Calculated properties

orthorhombic Al1 Cu6 Mg5 (Immm, No. 71) by r²SCAN -> volume 14.8 Å³ per atom
tetragonal Cu3 Pd1 Sn4 Sr2 (P-4m2, No. 115) by r²SCAN -> volume 22.5 Å³ per atom
Ba3SrBe2O6 (P-3m1) by r²SCAN -> volume 17.3 Å³ per atom
Sc6Zn23Si (Fm-3m) by r²SCAN -> volume 15.5 Å³ per atom
orthorhombic Ba3 Mg1 (Cmcm, No. 63) by r²SCAN -> volume 52.7 Å³ per atom
TlBe2CrF8 (R-3) by r²SCAN+U -> volume 13.4 Å³ per atom
Sc3Cu2 (P4/mbm) by r²SCAN -> volume 18.9 Å³ per atom
orthorhombic Cu5 Rh1 Y6 (Cmmm, No. 65) by r²SCAN -> volume 20.6 Å³ per atom